Computed values

## orthorhombic HfO2 (hafnia) (No. 29), iron interstitial defect, in the lowest form on its migration path
HSE06 results
remark: the supercell may bias an open shell's anisotropy; not checked against measurements
lowest principal elastic dipole moment at charge 0 (positive sign: defect expands the lattice): 12.3 eV
P2 (q = 0), elastic dipole tensor eigenvalue with P1 ≤ P2 ≤ P3 (positive for expansion): 13.4 eV
maximum eigenvalue of the elastic dipole tensor Pij for q = 0 (positive = expansive): 16.6 eV

## 3C-silicon carbide (No. 216), hydrogen–boron defect pair (H_i–B_C), in its lowest form at each charge
r2SCAN results
remark: not checked against measurements
lowest principal elastic dipole moment at charge 0 (positive sign: defect expands the lattice): 6.2 eV
P2 (q = 0), elastic dipole tensor eigenvalue with P1 ≤ P2 ≤ P3 (positive for expansion): 9.4 eV
maximum eigenvalue of the elastic dipole tensor Pij for q = 0 (positive = expansive): 11.6 eV

## sapphire (aluminum oxide), substitutional nitrogen on the oxygen site, in its lowest form at each charge
r2SCAN results
remark: the supercell may bias an open shell's anisotropy; not checked against measurements
lowest principal elastic dipole moment at charge 0 (positive sign: defect expands the lattice): -0.2 eV
P2 (q = 0), elastic dipole tensor eigenvalue with P1 ≤ P2 ≤ P3 (positive for expansion): 5.0 eV
maximum eigenvalue of the elastic dipole tensor Pij for q = 0 (positive = expansive): 6.3 eV

## cubic C (carbon) (No. 227), substitutional magnesium dopant, in its lowest form at each charge
r2SCAN results
lowest principal elastic dipole moment at charge 0 (positive sign: defect expands the lattice): 27.7 eV
P2 (q = 0), elastic dipole tensor eigenvalue with P1 ≤ P2 ≤ P3 (positive for expansion): 28.7 eV
maximum eigenvalue of the elastic dipole tensor Pij for q = 0 (positive = expansive): 35.1 eV

## α-quartz silica, fluorine–boron defect pair (F_i–B_Si), in its lowest form at each charge
HSE06 results
remark: the supercell may bias an open shell's anisotropy; not checked against measurements
minimum eigenvalue of the elastic dipole tensor P(q = -1), electron chemical potential at the VBM (positive for a defect that expands the host): -1.7 eV
intermediate principal double-force moment of the defect (elastic dipole, positive = expansive), charge -1, Fermi level at the top of the valence band: 1.4 eV
maximum principal elastic dipole, charge -1, EF − E_VBM = 0 (positive for expansion): 3.9 eV

## B20 cobalt monosilicide, substitutional niobium on the cobalt site
PBEsol results
remark: not checked against measurements
minimum principal component of the elastic dipole tensor (positive = expansive): 17.9 eV
second-largest principal component of the elastic dipole tensor (positive if the defect expands the lattice): 17.9 eV
elastic dipole tensor, max. principal value (> 0 for expansion): 23.0 eV

## zinc-blende SiGe (F-43m), vacancy of Si, an ordered alloy, in its lowest form at each charge
HSE06 results
remark: the spin is unsure; not checked against measurements
minimum eigenvalue of the elastic dipole tensor P(q = -1), electron chemical potential at the VBM (positive for a defect that expands the host): -7.1 eV
intermediate principal double-force moment of the defect (elastic dipole, positive = expansive), charge -1, Fermi level at the top of the valence band: -7.1 eV
maximum principal elastic dipole, charge -1, EF − E_VBM = 0 (positive for expansion): -5.0 eV

## hexagonal La2O3 (P-3m1), interstitial Ar, in the lowest form on its migration path
r2SCAN results
remark: a rival form or path lies close; not checked against measurements
lowest principal elastic dipole moment at charge 0 (positive sign: defect expands the lattice): 6.3 eV
P2 (q = 0), elastic dipole tensor eigenvalue with P1 ≤ P2 ≤ P3 (positive for expansion): 15.7 eV
maximum eigenvalue of the elastic dipole tensor Pij for q = 0 (positive = expansive): 15.7 eV

## GaN (gallium nitride), substitutional antimony on the gallium site, in its lowest form at each charge
HSEsol results
remark: not checked against measurements
minimum eigenvalue of the elastic dipole tensor P(q = +2), electron chemical potential at the VBM (positive for a defect that expands the host): 5.0 eV
intermediate principal double-force moment of the defect (elastic dipole, positive = expansive), charge +2, Fermi level at the top of the valence band: 11.8 eV
maximum principal elastic dipole, charge +2, EF − E_VBM = 0 (positive for expansion): 11.8 eV

## CuAu-type In0.5Ga0.5As, hydrogen–vacancy defect pair (H_i–V_In), an ordered alloy, in its lowest form at each charge
DD-r²SCAN results
remark: not checked against measurements
minimum eigenvalue of the elastic dipole tensor P(q = -1), electron chemical potential at the VBM (positive for a defect that expands the host): -13.2 eV
intermediate principal double-force moment of the defect (elastic dipole, positive = expansive), charge -1, Fermi level at the top of the valence band: -7.1 eV
maximum principal elastic dipole, charge -1, EF − E_VBM = 0 (positive for expansion): -1.9 eV

## GaP (gallium phosphide), substitutional cobalt on the gallium site, in its lowest form at each charge
HSE06 results
remark: not checked against measurements
lowest principal elastic dipole moment at charge 0 (positive sign: defect expands the lattice): -5.9 eV
P2 (q = 0), elastic dipole tensor eigenvalue with P1 ≤ P2 ≤ P3 (positive for expansion): 0.4 eV
maximum eigenvalue of the elastic dipole tensor Pij for q = 0 (positive = expansive): 0.4 eV

## AlN (aluminum nitride), hydrogen–lithium defect pair (H_i–Li_Al), in its lowest form at each charge
r2SCAN results
remark: not checked against measurements
minimum eigenvalue of the elastic dipole tensor P(q = -1), electron chemical potential at the VBM (positive for a defect that expands the host): 1.0 eV
intermediate principal double-force moment of the defect (elastic dipole, positive = expansive), charge -1, Fermi level at the top of the valence band: 10.4 eV
maximum principal elastic dipole, charge -1, EF − E_VBM = 0 (positive for expansion): 10.4 eV

## beta-silicon nitride, substitutional osmium on the silicon site, in its lowest form at each charge
HSE06 results
remark: not checked against measurements
lowest principal elastic dipole moment at charge 0 (positive sign: defect expands the lattice): 3.3 eV
P2 (q = 0), elastic dipole tensor eigenvalue with P1 ≤ P2 ≤ P3 (positive for expansion): 13.9 eV
maximum eigenvalue of the elastic dipole tensor Pij for q = 0 (positive = expansive): 15.2 eV

## GaAs (gallium arsenide), vacancy–tin defect pair (V_Ga–Sn_Ga), in the lowest form on its migration path
HSE06 results
remark: a rival form or path lies close; the same calculation in r2SCAN missed its lab check
minimum eigenvalue of the elastic dipole tensor P(q = -2), electron chemical potential at the VBM (positive for a defect that expands the host): -3.3 eV
intermediate principal double-force moment of the defect (elastic dipole, positive = expansive), charge -2, Fermi level at the top of the valence band: -2.6 eV
maximum principal elastic dipole, charge -2, EF − E_VBM = 0 (positive for expansion): -2.1 eV

## diamond-cubic Ge (Fd-3m), Cr on Ge's site, in its lowest form at each charge
HSE06 results
minimum eigenvalue of the elastic dipole tensor P(q = -1), electron chemical potential at the VBM (positive for a defect that expands the host): -1.4 eV
intermediate principal double-force moment of the defect (elastic dipole, positive = expansive), charge -1, Fermi level at the top of the valence band: -0.5 eV
maximum principal elastic dipole, charge -1, EF − E_VBM = 0 (positive for expansion): 7.8 eV

## Al (aluminum), palladium-vacancy complex (V_Al–Pd_Al), in the lowest form on its migration path
PBEsol results
remark: a rival form or path lies close; this method missed its lab check
minimum principal component of the elastic dipole tensor (positive = expansive): -6.9 eV
second-largest principal component of the elastic dipole tensor (positive if the defect expands the lattice): -4.9 eV
elastic dipole tensor, max. principal value (> 0 for expansion): -4.7 eV

## rutile tin dioxide (No. 136), substitutional aluminum on the tin site, in its lowest form at each charge
r2SCAN results
remark: not checked against measurements
minimum eigenvalue of the elastic dipole tensor P(q = -1), electron chemical potential at the VBM (positive for a defect that expands the host): -13.8 eV
intermediate principal double-force moment of the defect (elastic dipole, positive = expansive), charge -1, Fermi level at the top of the valence band: -9.7 eV
maximum principal elastic dipole, charge -1, EF − E_VBM = 0 (positive for expansion): -7.7 eV

## Si2N2O (Cmc21), C on N's site, in its lowest form at each charge
HSEsol results
remark: the supercell may bias an open shell's anisotropy; not checked against measurements
lowest principal elastic dipole moment at charge 0 (positive sign: defect expands the lattice): 1.9 eV
P2 (q = 0), elastic dipole tensor eigenvalue with P1 ≤ P2 ≤ P3 (positive for expansion): 4.2 eV
maximum eigenvalue of the elastic dipole tensor Pij for q = 0 (positive = expansive): 6.1 eV

## baddeleyite (zirconium dioxide), hydrogen–aluminum defect pair (H_i–Al_Zr), in its lowest form at each charge
DD-r²SCAN results
remark: not checked against measurements
minimum eigenvalue of the elastic dipole tensor P(q = -2), electron chemical potential at the VBM (positive for a defect that expands the host): -12.7 eV
intermediate principal double-force moment of the defect (elastic dipole, positive = expansive), charge -2, Fermi level at the top of the valence band: 0.1 eV
maximum principal elastic dipole, charge -2, EF − E_VBM = 0 (positive for expansion): 5.7 eV

## bixbyite In2O3 (Ia-3), F on O's site next to N on O's site, in its lowest form at each charge
DD-r²SCAN results
remark: not checked against measurements
lowest principal elastic dipole moment at charge 0 (positive sign: defect expands the lattice): 3.5 eV
P2 (q = 0), elastic dipole tensor eigenvalue with P1 ≤ P2 ≤ P3 (positive for expansion): 4.7 eV
maximum eigenvalue of the elastic dipole tensor Pij for q = 0 (positive = expansive): 5.5 eV

## AlAs (aluminum arsenide), oxygen–carbon defect pair (O_As–C_As), in its lowest form at each charge
HSE06 results
remark: not checked against measurements
lowest principal elastic dipole moment at charge 0 (positive sign: defect expands the lattice): -28.0 eV
P2 (q = 0), elastic dipole tensor eigenvalue with P1 ≤ P2 ≤ P3 (positive for expansion): -27.8 eV
maximum eigenvalue of the elastic dipole tensor Pij for q = 0 (positive = expansive): -12.7 eV

## Si (silicon), tin-vacancy complex (V_Si–Sn_Si), in the lowest form on its migration path
r2SCAN results
remark: this method missed its lab check
minimum eigenvalue of the elastic dipole tensor P(q = -1), electron chemical potential at the VBM (positive for a defect that expands the host): -19.8 eV
intermediate principal double-force moment of the defect (elastic dipole, positive = expansive), charge -1, Fermi level at the top of the valence band: -2.4 eV
maximum principal elastic dipole, charge -1, EF − E_VBM = 0 (positive for expansion): 2.4 eV

## InGaZnO4 (P2/m), P on O's site, with its cations ordered, in its lowest form at each charge
HSE06 results
remark: not checked against measurements
minimum eigenvalue of the elastic dipole tensor P(q = +1), electron chemical potential at the VBM (positive for a defect that expands the host): 8.7 eV
intermediate principal double-force moment of the defect (elastic dipole, positive = expansive), charge +1, Fermi level at the top of the valence band: 17.4 eV
maximum principal elastic dipole, charge +1, EF − E_VBM = 0 (positive for expansion): 33.1 eV

## orthorhombic nickel monosilicide (No. 62), substitutional iron on the nickel site
r2SCAN results
remark: not checked against measurements
minimum principal component of the elastic dipole tensor (positive = expansive): -2.3 eV
second-largest principal component of the elastic dipole tensor (positive if the defect expands the lattice): -2.2 eV
elastic dipole tensor, max. principal value (> 0 for expansion): 1.8 eV